## SiO₂/Si₀.₇₅Ge₀.₂₅(001) system with the in-plane lattice parameter fixed to that of Si, O atom (bonded to 1 H at 0.97 Å and 2 Si at 1.73 to 1.89 Å; bonded to the added H; 0.9 Å into the amorphous SiO2 from the interface) at interstitial H (charge +1; 1.4 Å into the amorphous SiO2 from the interface) in a stack
HSE06 ΔSCF results
remark: atoms' shifts narrowly missed their lab check; one small model of the interface; the alloy is an ordered stand-in
ΔEB(O 1s) relative to the same atom in the defect-free system: 3.54 eV

## amorphous HfO2 between TiN(001) electrodes with 5.2 more O per nm², O atom (bonded to 2 Ti at 1.85 to 2.08 Å and 1 Hf at 2.06 Å; 2.4 Å from the defect's centre; 1.5 Å outside the electrode's outer plane) at interstitial F (2.5 Å into the amorphous HfO2 from the electrode's outer plane) in a stack
LAK ΔSCF on r2SCAN geometries results
remark: atoms' shifts narrowly missed their lab check; one small model of the interface; the stack has a lower, rebuilt form; includes a wider rearrangement of the stack; atoms move off their sites; the oxide's binding energies are probably too high
O 1s binding energy relative to the Fermi level, calibrated to one measured line: 529.26 eV

## gas-phase dissociation GaH2(OMe)⁺ → GaH2⁺ + OCH3
ωB97M-V//ωB97X-D3(BJ) results
remark: not checked against measurements
ΔE_diss(0 K): 1.55 eV

## IrH(PF3)4 adsorbed on Si-terminated IrSi(011) (axes b < a < c) precovered with 5.1 Cl per nm², cell cross-section 1.57 nm^2
optB88-vdW//rev-vdW-DF2 results
remark: the same calculation in rev-vdW-DF2 missed its lab check on clean surfaces
adsorption energy (negative values indicate binding): -0.61 eV

## Hf₀.₅Zr₀.₅O₂:(In,Ta) in the polar Pca2₁ phase, on 6.25% and 6.25% of cation sites respectively, zero stress, single Hf₁₄Zr₁₄In₂Ta₂O₆₄ SQS, single domain, axis 1 ∥ long axis, axis 3 ∥ P (fluorite reference)
HSE06 results
remark: not checked against measurements
d33: -1.8 pm/V
d31: -5.9 pm/V
d32: -1.5 pm/V
d15: -4.5 pm/V
d24: 6.2 pm/V
piezoelectric strain coefficient d33,f of a laterally clamped film, along c: -3.63 pm/V

## Si(100)-(2×1), with one H on each dimer atom, carrying the product of MoO2Br2 → MoOBr2(H)* + O* (with what it took from the surface in brackets), H2 adsorbed, 1.18 nm² cell
HSE06-D3(BJ)//r2SCAN+rVV10 results
remark: not checked against measurements
ΔE_ads for the molecularly adsorbed state (negative = stable): -0.09 eV

## CH₃CH(CH₂)OH on Ir(111)
rev-vdW-DF2 results
total net Bader charge summed over the adsorbate atoms: -0.04 e
adsorbate-induced work function change, one adsorbate per 1.03 nm²: -1.04 eV
highest harmonic vibrational frequency of the adsorbate: 3515 cm-1

## a-InGaZnO₄ at a low density of 5.24 g/cm³, O atom (neighbours Ga at 1.89 Å (which has 3 O), Zn at 1.99 Å (4 O), In at 2.16 Å (6 O), In at 2.39 Å (5 O); 3.27 Å from the defect) at an O vacancy (charge +1; the missing O was bonded to 1 In, 1 Ga and 1 Zn; nearest metals Ga at 1.7 Å, In at 2.2 Å, Zn at 3.0 Å, Zn at 3.4 Å and Zn at 3.8 Å)
r2SCAN results
remark: a learned potential made the glass; this form is never the stable one in HSE06
s-orbital spin population in the atom's PAW sphere: 0.003 electrons
p-projected spin density integrated over the atomic PAW sphere: 0.053 electrons